Computed values

Crystal, Symmetry, System, Method, Remark, Result
β-Si3N4(0001) with 6.0 OH and 6.0 NH per nm², -, "ordered monolayer of the aminosilane C15H33NSi (O-H* + R-SiMe2(NMe2) → O-SiMe2R* + HNMe2, R = undec-10-enyl), 2 molecules per nm², 1 per cell", rev-vdW-DF2, this kind of calculation missed its lab check, "coating thickness t (highest atom of the surface before coating to highest atom of the monolayer, H ignored) 7.8 Å"
α-cristobalite SiO2(101) with 4.9 single silanols per nm², -, "surface O atom (bonded to Si, and to Mo of the adsorbate; 0.4 Å below the adsorbate-free surface's top heavy atom) beside the adsorbed product of the step O-H* + Mo(NMe2)4 → O-Mo(NMe2)3* + HNMe2, coverage 0.61 per nm²", PBEsol ΔSCF on r2SCAN+rVV10 geometries, "its lab check passed, but had no case like this; the product may have lower forms", "E_B(O 1s) (adsorbate-free surface E_vac = 0, calibrated to one experimental line) 536.48 eV; O 1s binding energy shift relative to the substrate peak -1.46 eV"
aqueous oxidation of the Si-C bond of Si(OH)2F-CH3 (a cluster model of a low-k organosilicate) by peracetic acid, -, "3 additional explicit water molecules, 1 M etchant, stepwise oxidation, alternative to the lowest pathway found", ωB97M-V/C-PCM//B3LYP-D4, "this method missed its lab check; probably too high, as this functional overestimates saddles with a long O-O bond", Gibbs free energy of activation ΔG‡ at 25 °C for the greatest climb from the reactants or any previously reached minimum 161.8 kJ mol⁻¹
elemental rhodium (Rh), "Fm-3m, no. 225", "unsupported (110) film with a thickness of 2.96 nm, made, 22-layer slab at 300 K, current in the [001] direction", PBEsol on rescaled r2SCAN geometries, not checked against measurements; functionals differ widely on its moments, width-normalised ballistic conductance for a chemical potential shift of -0.2 eV 49.6 G₀/nm; width-normalised ballistic conductance for a chemical potential shift of -0.1 eV 53.5 G₀/nm; width-normalised ballistic conductance for a chemical potential shift of +0.1 eV 62.6 G₀/nm; width-normalised ballistic conductance for a chemical potential shift of +0.2 eV 69.4 G₀/nm
α-aluminum(III) oxide, "R-3c, no. 167", "point defect Mo(Al), charge +1, spin 1, about C1 symmetry, nucleus: Al with 6 O at 1.82 to 2.01 Å, 2.87 Å from the atom with the most spin", r2SCAN on HSE06 geometries, the isotropic part lacks core polarization, isotropic hyperfine parameter a for ²⁷Al 6.46 MHz; ²⁷Al dipolar hyperfine coupling b (A_∥ = a_iso + 2b) 0.78 MHz
wurtzite gallium mononitride, "P6_3mc, no. 186", "Sc(Ga)–N(i) complex, charge 0, spin 1/2, about C1 symmetry, nucleus: N with 1 N at 1.34 Å, 2 Ga at 1.92 to 1.95 Å and 1 Sc at 2.16 Å, part of the defect, 1.34 Å from the atom with the most spin", r2SCAN on HSE06 geometries, in a test radical the isotropic part was over 25% off the all-electron value, ¹⁴N isotropic hyperfine coupling constant 13.4 MHz; ¹⁴N anisotropic hyperfine constant b (A∥ = a + 2b) 12.4 MHz
CH2CHCH adsorbed on Si-terminated IrSi(011) (axes b < a < c) precovered with 15.3 Si per nm², -, in-plane cell area 1.57 nm², rev-vdW-DF2, the surface itself rearranges; an adsorbed state may be short-lived; the layer is metastable, q_ads (Bader) -1.29 e; work-function difference between the surface with and without the adsorbate -0.31 eV; highest harmonic wavenumber of the adsorbate 3012 cm⁻¹
gaseous CaI, -, name: calcium monoiodide, binary-encounter-Bethe (BEB) theory on G0W0 levels//ωB97X-D3(BJ), not checked against measurements, total electron ionization cross section at 8 eV 0.925 Å²; total electron ionization cross section at 10 eV 2.18 Å²; total electron ionization cross section at 12 eV 4.22 Å²; total electron ionization cross section at 15 eV 6.58 Å²; total electron ionization cross section at 20 eV 8.96 Å²; total electron ionization cross section at 30 eV 11.0 Å²
metathesis reaction ScBr3 + Ga(CH3)3 → Sc(CH3)Br2 + Ga(CH3)2Br in the gas phase, -, -, CCSD(T)//ωB97X-D3(BJ), not checked against measurements, enthalpy change of the reaction at 298 K 63.3 kJ mol⁻¹
bilayer of GaSe-type Ga2SeTe (Te-Ga-Ga-Se from the bottom) on ZrSe2 in AbC BaaB stacking, -, "sites labeled bottom to top, uppercase for anions and lowercase for cations, strained to the same lattice parameter", optB86b-vdW, "not checked against measurements; rough, as the gap is nearly or fully closed", ΔV (top vacuum − bottom vacuum) -1.7 mV; ω_shear (rigid layers) 10.6 cm⁻¹; out-of-plane rigid-layer mode frequency 27.1 cm⁻¹
β-gallium sesquioxide, "C2/m, no. 12", "point defect Au(Ga), at the Ga site with 6 O neighbors (average distance 2.00 Å), spin moment 1 μB in the -1 charge state and 0 μB in the -2 charge state", HISS, it has rearranged away from the named sites; such values missed their lab check, "relaxation energy in charge state -1, from the equilibrium geometry of charge state -2 1.86 eV; relaxation energy in charge state -2, from the equilibrium geometry of charge state -1 2.02 eV"
aqueous cleavage of the Ge-Ge bond of GeH3-GeH3 (a cluster model of germanium) by NH2O⁻, -, "explicit solvation by 3 extra waters, 1 molar etchant, direct channel, not via an adduct", ωB97M-V/SMD//B3LYP-D4, this method missed its lab check; ωB97M-V's barriers for Ge and SiGe are far above those from measured etch rates, gas-phase electronic energy term in the Gibbs free energy barrier ΔG‡ at 25 °C 8.5 kJ mol⁻¹; implicit-solvent correction to the activation free energy at 25 °C 65.4 kJ mol⁻¹; zero-point correction to the Gibbs free energy barrier at 25 °C -6.0 kJ mol⁻¹; thermal enthalpy correction to ΔG‡ (excluding ZPE) at 25 °C 1.7 kJ mol⁻¹; −TΔ‡S (25 °C) 44.5 kJ mol⁻¹